hydroxylated monoclinic HfO2(-111), with 2.3 terminal OH and 2.3 bridging OH per nm², then modified (OH replaced by Br: 0.8 per nm²), recoil ejection of Hf from the surface, kick along the outward normal to the Hf atom, which has 6 Hf-O and 1 Hf-Br bonds to the surface and lies 2.12 Å below the highest atom, 1.31 nm² cell at 0 K
functional: PBEsol on r²SCAN geometries
remark: not checked against measurements
frozen-atom removal energy (to take neutral Hf far away with every atom frozen): 24.79 eV

amorphous Ga-Zn-O with Ga:Zn = 1:1, O atom (bonded to 1 Ga and 2 Zn at 1.86 to 2.04 Å), sample 6, generated by quenching, no defect introduced
functional: r²SCAN with semicore states
remark: such values missed their lab check; a learned potential made the glass; the sign means little, as η is near 1
quadrupole coupling C_Q of ¹⁷O: -3.59 MHz

wurtzite beryllia (space group P6_3mc), Ni_i migration, path: the lowest for long-range travel within one plane, charge 0
functional: HSE
remark: not checked against measurements
migration barrier: 0.44 eV

an extra F atom in amorphous W4N, in one cell, at the highest saddle of the easiest endless path, with nearby atoms W 2.03, W 2.11, W 2.12, W 2.58 Å away, without zero-point energy
functional: RPBE on rescaled r²SCAN geometries
remark: not checked against measurements; a cell of the glass isn't fully settled; the settled glass's own saddles weren't calculated, which makes the barrier unsure; for H in metallic glasses such barriers are mostly above the measured ones; a learned potential made the glass
activation energy of permeation (per atom, from F2 gas): 0.44 eV
activation energy of diffusion: 2.40 eV

protolytic elimination of HF from SiF4 + CH3SH to form SiF3SCH3 in the gas phase
functional: r²SCAN-D4//ωB97X-D3(BJ)
reaction enthalpy at 298 K: 89.9 kJ/mol

Ru(0001), with a quarter layer of O in hcp hollows (2×2), band of the symmetric C-H stretch of CH3 bonded to N (6 modes per cell) at the reacting site after the step Ti(NMe2)4 → Ti(NMe2)3* + NMe2*, 1.0 nm² cell
functional: r²SCAN+rVV10
remark: such values missed their lab check in r2SCAN+rVV10; the product may have lower forms
harmonic wavenumber of the band's lowest mode: 2913 cm-1
harmonic wavenumber of the band's highest mode: 2946 cm-1

single H_Rh defect on a site 4.5 Å under the stepped (211) surface of Rh, H in a side position in the vacancy, including vacancy formation
functional: BEEF-vdW on rescaled rev-vdW-DF2 geometries
remark: the same calculation in rev-vdW-DF2 missed its lab check on pure metals
substitution energy (H taken from gaseous ½ H2, Rh returned to solid Rh): 1.88 eV

CH3CH2I(ads) → C2H5(ads) + I(ads) on Mo(110) at a CH2CHCH2 precoverage of 2.7 nm⁻², A = 1.12 nm²
functional: RPBE//rev-vdW-DF2
activation barrier from the adsorbed reactant: 0.37 eV
reverse activation barrier from the separately adsorbed products: 1.88 eV
energy of the transition state less that on the clean surface, both relative to the gas: 0.47 eV

Al_N substitution in the TiN(001)/amorphous ZrO2/TiN(001) sandwich containing 5.2 extra O per nm², 1.8 Å from the electrode's outer plane at interface 1, at a site bonded to 5 Ti, 8.6×10¹³ per cm²
functional: HSE
remark: one site in one model; the defect moves or rebonds away from this site; includes another atom's leaving its site
Bader charge of the Al atom: 2.57 e

O vacancy near the amorphous HfO2/amorphous SiO2 interface, 1.5 Å from interface 1 on the amorphous SiO2 side
functional: r²SCAN
remark: one site in one model; the same calculation in HSE06 missed its lab check
transition level above valence band of amorphous HfO2 (+2/0): 2.64 eV

K/Nb co-doped perovskite BaTiO3 (2 K_Ba + 2 Nb_Ti per 8 f.u.), unstressed Cm phase, single quasi-random configuration, pseudocubic frame with a ≤ b ≤ c
functional: DFT-LDA
remark: the same calculation in PBEsol on the r2SCAN+rVV10 structure missed its lab check
optical permittivity along a: 6.16
optical permittivity along b: 6.16
optical permittivity along c: 5.87

bixbyite In2O3 (space group Ia-3), Sn on In's site next to interstitial O, charge 0, spin 1/2, on the In site with 6 O at a mean 2.19 Å, about C1 symmetry, nucleus: In with 6 O at 2.09 to 2.21 Å, 3.84 Å from the atom with the most spin
functional: PBEsol on HSE06 geometries
remark: this charge is never the stable one; the isotropic part lacks core polarization
isotropic ¹¹⁵In hyperfine coupling a: -36.2 MHz
axial ¹¹⁵In hyperfine coupling b (A∥ = a + 2b): 4.07 MHz